{"formula": "BaMnCO3F2", "sg": "#176", "case": "H_O center, 1 in 18", "xc": "DD-r2SCANH", "remark": "doubtful", "calculated max. energy gap near E_F [eV]": 4.226}
{"formula": "Mo2AsS2(010) slab", "sg": "#11", "case": "7.9 Å film", "xc": "hybrid DFT (HSE06)", "calculated E_gap [eV]": 0.00}